We ran r²SCAN on InGaO3 [R-3] and found that its direction-averaged coefficient of linear thermal expansion (CLTE) at 300 K is 6.8 ppm/°C, its mean α_L (300–1000 K) is 8.3 ppm/°C, its fully quasi-harmonic thermal expansion coefficient at 300 K is 7.0 ppm/°C, its Grüneisen parameter γ at 300 K is 1.39, its thermal pressure coefficient γ_V at 300 K is 4.0 MPa/K and its zero-point volume expansion is 0.72 % of volume.
We ran HSE06 with spin–orbit coupling on conduction-band electrons in sulvanite-type Cu3TaS4 and found that its S (600 K, doping 1e+18 cm⁻³) is -717 μV/K, its S (600 K, doping 1e+19 cm⁻³) is -519 μV/K, its S (600 K, doping 1e+20 cm⁻³) is -322 μV/K and its S (600 K, doping 1e+21 cm⁻³) is -133 μV/K.
We ran r²SCAN on NbCu2 [P6/mmm] and found that its ħω_p,a is 2.6 eV and its c-axis plasma frequency is 7.6 eV.
We ran r²SCAN with spin–orbit coupling on holes in CsCa(NO2)3 [R3] (remark: The holes are so heavy that they may hop rather than move in bands, which the calculation assumes) and found that its maximum S²σ/τ at 300 K is 13 ×10¹⁰ W/(m K² s), its maximum S²σ/τ at 600 K is 14 ×10¹⁰ W/(m K² s) and its maximum S²σ/τ at 900 K is 14 ×10¹⁰ W/(m K² s).
When conduction-band electrons in LiCdBO3 [P-1] is calculated with r²SCAN with spin–orbit coupling, the S (300 K, doping 1e+18 cm⁻³) is -400 μV/K, the S (300 K, doping 1e+19 cm⁻³) is -210 μV/K and the S (300 K, doping 1e+20 cm⁻³) is -67 μV/K.
When KNaTe [Pnma] (at a temperature of 300 K) is calculated with r²SCAN+rVV10, the third- to second-order force ratio F_3/F_2 in percent at classical thermal displacements is 26, the four-phonon scattering as a percentage of all scattering of heat-carrying phonons is 11 and the coherence contribution to lattice thermal conductivity in percent is 7.
We ran r²SCAN on CaLuO(BO3) [Pnma] (at 300 K) and found that its median mean free path of heat-carrying phonons is 21 nm, its median v_g (heat carriers) is 2.6 km/s and its median τ_ph (heat carriers) is 7.2 ps.
We ran r²SCAN+rVV10 on Ba2MgBiSb [Cmc21] (at a temperature of 300 K) and found that its phonon thermal conductivity in the a direction inside one 100 nm grain is 1.5 W/m·K, its b-axis lattice thermal conductivity of a single 100 nm grain is 0.72 W/m·K and its lattice thermal conductivity along the c axis within a single 100 nm grain is 1.1 W/m·K.